Q: What does TASK give for V_O defect in the interface region of a-HfO2 on a-Al2O3 (interface 1, depth 4.1 Å into a-HfO2, 3 hafnium neighbors) (remark: one site in one model; not converged with the cell's size; a lower structure may be missing; the same calculation in HSE06 missed its lab check)?
A: The thermodynamic transition level ε(+2/+1) relative to the valence band maximum of amorphous HfO2 is 2.76 eV.

Task: estimate the HISS result for N replacing O near the interface of an amorphous HfO2 layer on amorphous SiO2 (interface 1, depth 1.3 Å into a-HfO2, 3 hafnium neighbors) (remark: one site in one model; a metastable level in HSE06; includes a wider rearrangement of the stack; not converged with the cell's size; the same calculation in HSE06 missed its lab check).
Answer: thermodynamic transition level ε(+2/+1) relative to the valence band maximum of amorphous HfO2 3.09 eV and thermodynamic transition level ε(+1/0) relative to the valence band maximum of amorphous HfO2 2.39 eV